First-principles data

According to r2SCAN, the (001) surface plane of GaPd6Ca2 (space group #12) (film thickness 11.7 Å) has a surface energy γ of 1.02 J/m2.
According to PBEsol, Sn substituting for Al (site 4 of 4) in WMoCuAl9 (space group P312) (1 in 27) has an energy of substitution of 0.71 eV.
At the WC level, substitutional Ga on the Cd site (next to 1 S, 2 Se and 1 Te) in Cd5SSeTe3 (space group #1) (site fraction 1/15) shows a calculated energy of the lowest unoccupied state relative to the highest occupied state of 0.000 eV.
According to PBEsol, the (10-10) surface plane of PuRb2Cl6 (space group #164) (film thickness 18.8 Å) has a net magnetization of 0.44 Bohr magnetons per atom.
At the PBEsol level, the (100) surface of Li3UO4 (space group I4/mmm) (6.7 Å film) shows a max. atomic spin moment m_s of 0.927 Bohr magnetons.
According to r2SCAN+rVV10, SnSb4Se7 (space group P-3m1) has a lattice parameter along the a axis of 4.058 Å and a c-axis lattice parameter of 22.73 Å.
According to PBEsol, InHgTlCl6 (space group #149) has a bulk modulus K of 20 GPa.
According to LDA, a slab model of the (110) surface of AlNiSc2 (around 9 angstroms thick, outermost aluminum swapped out for gallium) has a workfunction of 3.30 eV.
According to HSE03, the (0001) surface plane of Cu3Mg3Ca (space group #176) (film thickness 10.6 Å) has a workfunction of 3.39 eV.
According to r2SCAN+SOC, BaAg2GaGe (space group P4/nmm) (remark: doubtful: it includes the strain energy of another functional's geometry) has a formation energy per atom of -0.31 eV atom⁻¹.
According to r2SCAN, Ga3Ni4Mg (space group #166) has a lattice parameter along the a axis of 4.106 Å and a c-axis lattice parameter of 20.16 Å.
According to BLYP, Ni3Pt3Fe7Mn (space group #99) has a density of states within about 0.4 eV of the Fermi energy of 0.997 states/eV per atom, a near-E_F spin polarization of -30.49 % and a max. atomic spin moment m_s of 2.787 Bohr magnetons.